First-principles data

[r²SCAN+U shifted to the HSE06 gap] Cs2CoNpO6 (I4/mmm): static index of refraction (electronic only) = 2.25, high-frequency dielectric constant = 5.05, 589 nm refractive index = 2.49, optical anisotropy Δn in the long-wavelength limit = 0.439, 589 nm birefringence = 0.702, direct absorption onset at α = 1 μm⁻¹ = 2.66 eV
[DFT (r2SCAN)] Ba2EuSbO6 (Fm-3m): average QTAIM atomic volume of Ba = 23.4 Å^3, average QTAIM atomic volume of Eu = 14.2 Å^3, average QTAIM atomic volume of Sb = 8.8 Å^3, average QTAIM atomic volume of O = 14.1 Å^3
[DFT (r2SCAN)] CrPU (P21/m): average volume per atom = 16.2 Å^3/atom
[DFT (r2SCAN)] Y3Mg2Rh3Zn (Amm2): interband part of Im ε(ω) at a photon energy of 3 eV = 13, interband part of Im ε(ω) at a photon energy of 5 eV = 5.5
[r²SCAN+U] NpV2O6 (C2/m): nearest-neighbour bond length d(V–O) = 1.85 Å, nearest-neighbour bond length d(Np–O) = 2.25 Å
[DFT (r2SCAN)] Ba2FN (P-3m1): average volume per atom = 22.2 Å^3/atom
[DFT (r2SCAN)] scheelite-type BiF4Li: average QTAIM atomic volume of Li = 3.1 Å^3, average QTAIM atomic volume of Bi = 15.8 Å^3, average QTAIM atomic volume of F = 14.7 Å^3
[r²SCAN+rVV10 shifted to the HSE06 gap] C19H38O7 (P1): direct absorption onset at α = 1 μm⁻¹ = 6.99 eV, calculated absorption threshold measured from the band-gap energy = 0.70 eV, direct absorption onset at α = 10 μm⁻¹ = 8.46 eV, α_direct at λ = 589 nm = 0.00 per μm, ideal solar cell efficiency for a 0.5 μm thick absorber with direct absorption only = 0.0 %
[DFT (r2SCAN)] CaIn2Rh2 (P4/mbm): unscreened Drude plasma energy = 4.18 eV, lowest plasmon energy = 11.83 eV, quasi-static Q_LSPR (−ε_1/ε_2) at 633 nm = 0.07, solar absorptivity of the opaque material = 48 %, VLT (10 nm film) = 34 %, width of the energy range where the principal components of Re ε differ in sign = 0.00 eV
[r²SCAN+rVV10] Ag2Cl8NaOs (P2/m): average QTAIM charge of Na = 0.88 e, average QTAIM charge of Ag = 0.68 e, average QTAIM charge of Os = 1.59 e, average QTAIM charge of Cl = -0.48 e
[r²SCAN shifted to the HSE06 gap] CaO3Si (C2/m): static index of refraction (electronic only) = 1.67, high-frequency dielectric constant = 2.80, 589 nm refractive index = 1.69, optical anisotropy Δn in the long-wavelength limit = 0.007, 589 nm birefringence = 0.008, Abbe value = 68 [experimental value: CaO3Si (wollastonite, P-1): refractive index = 1.63 (at 589 nm), size of the birefringence = 0.014 (single crystal, at 589 nm)]
[DFT (r2SCAN)] AlNb4 (Fmmm): C_abs/V of a small sphere in water (400–700 nm) = 13 μm²/μm³, C_abs/V of a small sphere in water (700–1350 nm) = 4.1 μm²/μm³
[DFT (r2SCAN)] In2Ru (P4/mmm): nearest-neighbour bond length d(Ru–In) = 2.74 Å
[r²SCAN+U] KCeTiO4 (P4/nmm): valence-band hole effective mass within the ab plane = 3.7 m0
[r²SCAN+U+rVV10] TlMnFeCl6 (P312): net spin moment = 0.00 μB per atom
[r²SCAN+U] Ga2CrPuO8 (Cmmm): 6d orbital population per Pu atom (occupied states) = 1.5, occupied Pu 6d band centre relative to the VBM = -4.42 eV, 5f orbital population per Pu atom (occupied states) = 4.7, occupied Pu 5f band centre relative to the VBM = -2.21 eV, 2p orbital population per O atom (occupied states) = 4.7, occupied O 2p band centre relative to the VBM = -3.23 eV
[DFT (r2SCAN)] AuPd2Sr8 (C2/m): average QTAIM charge of Sr = 0.94 e, average QTAIM charge of Pd = -2.51 e, average QTAIM charge of Au = -2.48 e
[r²SCAN shifted to the HSE06 gap] CdMnO6Po (P-31c): ordinary refractive index at 589 nm = 2.62, refractive index along the c axis at 589 nm = 2.31
[r²SCAN+U] CoFeO12V4 (P1): hull distance = 12 meV atom⁻¹, density = 3.49 g/cm^3
[DFT (r2SCAN)] Dy2Mo3Si4 (P21/c): average volume per atom = 16.7 Å^3/atom
[DFT (r2SCAN)] C2Sc2Zr (R-3m): CIELAB lightness L* = 66, CIELAB a* = 0.00, color parameter b* = -3, C*_ab = 3
[DFT (r2SCAN)] AuF4 (Fdd2): 5d orbital population per Au atom (occupied states) = 8.3, occupied Au 5d band centre relative to the VBM = -4.32 eV, 2p orbital population per F atom (occupied states) = 5.5, occupied F 2p band centre relative to the VBM = -2.82 eV
[r²SCAN+rVV10] C13H14CuN4O2S (P-1): modulus of the sulfur nuclear quadrupole coupling e²Qq/h = 33.3 MHz, position of the highest-frequency peak in the sulfur NQR spectrum = 16.8 MHz
[DFT (r2SCAN)] As4La2Pt3Rh (P-4m2): interband part of Im ε(ω) at a photon energy of 3 eV = 12, interband part of Im ε(ω) at a photon energy of 5 eV = 8.6
[DFT (r2SCAN)] Ga3Sc2Zr (Cmmm): intraband plasma frequency = 3.88 eV, root-mean-square Fermi velocity = 4.21 ×10⁵ m/s, interconnect figure of merit ρλ = 16.1 ×10⁻¹⁶ Ω m², smallest intraband plasma frequency = 3.37 eV, Drude plasma energy (maximum over directions) = 4.38 eV, resistivity–mean free path product along the best axis = 12.8 ×10⁻¹⁶ Ω m²
[hybrid DFT (HSE06)] Cr2MoO8 (Cmm2): calculated band gap = 2.57 eV
[r²SCAN+rVV10 shifted to the HSE06 gap] As2Na3SbSr3 (P-62m): static index of refraction (electronic only) = 2.79, high-frequency dielectric constant = 7.76, 589 nm refractive index = 3.43, optical anisotropy Δn in the long-wavelength limit = 0.032, 589 nm birefringence = 0.017, direct absorption onset at α = 1 μm⁻¹ = 1.83 eV
[r²SCAN+U+rVV10] Cl8Cu2RbZr (P-1): average QTAIM charge of Rb = 0.89 e, average QTAIM charge of Cu = 0.83 e, average QTAIM charge of Zr = 2.45 e, average QTAIM charge of Cl = -0.62 e
[DFT (r2SCAN)] 3R-CaGe2: 4s orbital population per Ge atom (occupied states) = 1.5, germanium 4s band centre (filled states only, Fermi level at zero) = -8.95 eV, 4p orbital population per Ge atom (occupied states) = 3.1, germanium 4p band centre (filled states only, Fermi level at zero) = -3.27 eV
[DFT (r2SCAN)] CF2GdY (P3m1): electron effective mass = 0.66 m0
[r²SCAN+U] NiO6RuSr2 (Fm-3m): net spin moment = 0.40 μB per atom
[DFT (r2SCAN)] Ge2IrY2 (P4/mbm): 4p orbital population per Ge atom (occupied states) = 2.9, germanium 4p band centre (filled states only, Fermi level at zero) = -3.15 eV